The band of the bend of OH bonded to Si (mixed with the Si-O stretch of OH bonded to Si; motion of the slab's own bonds; 5 modes per cell) at the reacting site after the step O-MoOCl3* + NH3 → O-MoOCl2(NH2)* + HCl (earlier: MoOCl4 binds at O-H and loses Cl as HCl) on α-cristobalite SiO2(101) with 4.9 single silanols per nm² (1.6 nm² cell) was studied in PBEsol (remark: not checked against measurements; the product may have lower forms; rough, from few k-points), where its in-plane infrared intensity Ix + Iy per cell equals 430 km/mol.
the dissociation of adsorbed CH₂CHCHC into adsorbed CHCHCHC and H on Mo/Si-terminated tetragonal MoSi₂(110) was studied in RPBE//rev-vdW-DF2 (remark: not checked against measurements), where its reaction energy relative to isolated adsorbed species, without coadsorbate interactions equals 0.29 eV.
Within DD-PBE0 on HSE06 geometries, the point defect Cd_Si in zinc-blende Si₀.₅Ge₀.₅ (chemically ordered alloy, defect charge -1, total spin 1/2, approximate point group Cs) (remark: sensitive to the k-mesh) is found to have a total cadmium spin population of 0.09 electrons, a total germanium spin population of 0.59 electrons and a total silicon spin population of 0.31 electrons.
the SiCl₃–Cl bond-breaking step SiCl₄* → SiCl₃* + Cl* on Si-terminated t-WSi₂(112) with 4.8 CH₃ nm⁻² preadsorbed (simulation cell of 1.24 nm² in the surface plane) was studied in harmonic transition-state theory on RPBE//rev-vdW-DF2 (remark: only an estimate, as no saddle converged; may be too fast, as any rise to the separated fragments isn't counted; the reactant is unbound in this method, so this means little), where its log10 kf(200 °C) in s⁻¹ equals -11.5, its log10 kf(300 °C) in s⁻¹ equals -7.2 and its log10 kf(400 °C) in s⁻¹ equals -4.2.
A Si atom (bonded to 3 Si at 2.31 to 2.34 Å; 2.8 Å from the defect's centre; 4.7 Å into the Si0.75Ge0.25 from the Si0.75Ge0.25/SiO2 interface at the channel's upper face) at C on Si's site with added H (charge 0; spin moment 1 μB; 3.1 Å into the Si0.75Ge0.25 from the Si0.75Ge0.25/SiO2 interface at the channel's upper face) in a stack of HfO2/SiO2 on Si0.75Ge0.25(001) strained to Si was studied in HSE06 (remark: one small model of the interface; the alloy is an ordered stand-in), where its ground-state IAO charge of Si equals -0.05 e.
Within r2SCAN, cubic AlAs [F4̄3m] ([100] tensile test at a constant confining pressure of 4 GPa, other stresses relaxed, stress and strain measured from the hydrostatically compressed state) is found to have an interatomic distance of the most elongated Al-As neighbor pair at 0% strain in tension of 2.419 angstrom, an interatomic distance of the most elongated Al-As neighbor pair at 1% strain in tension of 2.421 angstrom, an interatomic distance of the most elongated Al-As neighbor pair at 2.5% strain in tension of 2.425 angstrom, an interatomic distance of the most elongated Al-As neighbor pair at 5% strain in tension of 2.433 angstrom, an interatomic distance of the most elongated Al-As neighbor pair at 7.5% strain in tension of 2.444 angstrom and an interatomic distance of the most elongated Al-As neighbor pair at 10% strain in tension of 2.455 angstrom.
Within PBEsol on rescaled r2SCAN geometries, nitrogen trapped by the carbon vacancy in orthorhombic Mo₂C [Pbcn] (remark: not checked against measurements; the lowest interstitial has a host atom off its site, which may take a high barrier to reach; in the undisturbed crystal it would dissolve less, bind to vacancies more strongly and perhaps move faster) is found to have a common logarithm of the vacancy content per matrix atom that puts half of the N in N–vacancy complexes at 100 °C of -27.9, a common logarithm of the vacancy content per matrix atom that puts half of the N in N–vacancy complexes at 400 °C of -15.5 and a common logarithm of the vacancy content per matrix atom that puts half of the N in N–vacancy complexes at 800 °C of -9.7.
HfO₂ (polar orthorhombic, No. 29) doped with Ba and Ta on 6.25% and 12.5% of the cation sites respectively (σ = 0, Hf₂₆Ta₄Ba₂O₆₄ SQS (one configuration), monodomain, direction 1 = longest axis, direction 3 = +P defined from the fluorite structure) was studied in PBEsol (remark: not checked against measurements), where its elastic stiffness coefficient c11 (Voigt notation) equals 322 GPa, its elastic stiffness coefficient c22 (Voigt notation) equals 341 GPa, its elastic stiffness coefficient c33 (Voigt notation) equals 331 GPa, its elastic stiffness coefficient c23 (Voigt notation) equals 115 GPa, its elastic stiffness coefficient c13 (Voigt notation) equals 98 GPa and its elastic stiffness coefficient c12 (Voigt notation) equals 128 GPa.
Ga on Si's site next to interstitial H in 4H-SiC [P63mc] (4H polytype, charge 0, on the Si site with 4 C at 1.89 to 1.90 Å, atom: C with 3 Si at 1.85 to 1.86 Å and 1 Ga at 1.92 Å, 1.9 Å from the defect) was studied in HSE06 ΔSCF on r2SCAN geometries (remark: such values missed their lab check), where its C 1s BE shift referenced to the same crystallographic site in the pristine host equals -0.30 eV and its C 1s BE shift referenced to the mean over C sites in the pristine host equals -0.27 eV.
The Se_Si–Te_Si pair in Si (most stable geometry for each charge state) was studied in r2SCAN, where its minimum principal component of the elastic dipole tensor for q = 0 (positive = expansive) equals 8.7 eV, its P2 (q = 0), elastic dipole tensor eigenvalue with P1 ≤ P2 ≤ P3 (positive for expansion) equals 8.7 eV and its largest principal value of the elastic dipole tensor in charge state 0 (positive for lattice expansion) equals 11.4 eV.
An In atom (bonded to 6 O; 3.28 Å from the defect) at interstitial H (charge +1; as a hydroxyl; nearest metals In at 2.5 Å, In at 2.5 Å, In at 2.7 Å, Zn at 3.0 Å and In at 3.3 Å) in non-crystalline In–Ga–Zn oxide with [In]:[Ga]:[Zn] = 2:1:2 was studied in r2SCAN (remark: such values missed their lab check, which had only other elements; a learned potential made the glass), where its QCC C_Q for In-115 equals -144 MHz and its EFG asymmetry parameter η equals 0.15.
The etch step *NH + HF(g) → F (on 1 Ti) + *NH-H (HF splitting its H-F bond) on TiN(111), with a full layer of NH in the places of the next N (lateral cell area of 0.93 nm²) was studied in rev-vdW-DF2//r2SCAN+rVV10 (remark: not checked against measurements), where its adsorption energy before reaction (negative if bound) equals -0.42 eV.
The W_Hf–Zr_Hf pair in monoclinic HfO₂ (charge +1, spin 1/2, about C1 symmetry, nucleus: Hf with 7 O at 2.04 to 2.23 Å, 3.42 Å from the atom with the most spin) was studied in r2SCAN on HSE06 geometries, where its Voronoi atomic spin population ρ equals 0.007 electrons.
A C atom (bonded to 3 H and C; C-C 1.57 Å) of intact adsorbed ZnEt2 on AlN(0001), with three F for every four top Al atoms (coverage 1.00 per nm²) was studied in HSE06 ΔSCF on r2SCAN+rVV10 geometries (remark: not checked against measurements; the slab has an unscreened polarization field; at best metastable, as a reacted form is lower; a bond of the surface opens), where its shift in C 1s core-electron binding energy from that of C bonded to 3 H and C in gas-phase ZnEt2 equals 0.78 eV.
Ordered Ge-for-Ga substitution (1 per 8 Ga sites) in GaN [P6₃mc] (hexagonal wurtzite, P3m1-symmetric Ga₇GeN₈ cell with no net charge, stretched along [0001], free of lateral and shear stress) was studied in PBEsol, where its tensile Cauchy stress σ at a strain of 13.5% equals 26.8 GPa, its tensile Cauchy stress σ at a strain of 13.9% equals 26.8 GPa, its tensile Cauchy stress σ at a strain of 14.2% equals 26.4 GPa, its tensile Cauchy stress σ at a strain of 14.6% equals 26.2 GPa and its tensile Cauchy stress σ at a strain of 15% equals 25.5 GPa.
A C atom (in C2H5Zn; bonded to 2 H, C and Zn) of the adsorbed product of the step O-H* + ZnEt2 → O-ZnEt* + C2H6 on chlorinated α-Al2O3(0001), with 5.1 terminal Cl and 5.1 bridging OH per nm² (coverage 0.73 per nm²) was studied in PBEsol ΔSCF on r2SCAN+rVV10 geometries (remark: not checked against measurements; the product may have lower forms), where its carbon 1s core-level binding energy shift relative to C with 2 H, C and Zn neighbours in gaseous diethylzinc equals 0.07 eV.